First-principles data

gaseous PO2F, name: fluorodioxophosphorus by G0W0@ωB97X-D3(BJ)//ωB97X-D3(BJ) → binding energy of occupied level 7, counted from the highest, with levels of like energy grouped 18.9 eV
2H-AlN, Zn substituting for Al adjacent to a missing Al atom (Zn_Al–v_Al), charge -1, spin 3/2, about Cs symmetry, nucleus: Al with 4 N at 1.87 to 1.89 Å, 3.75 Å from the atom with the most spin, mean of 2 alike by DD-PBE0 on HSE06 geometries (remark: the isotropic part lacks core polarization) → ²⁷Al Fermi contact coupling A_iso -8.78 MHz, ²⁷Al anisotropic hyperfine constant b (A∥ = a + 2b) 0.36 MHz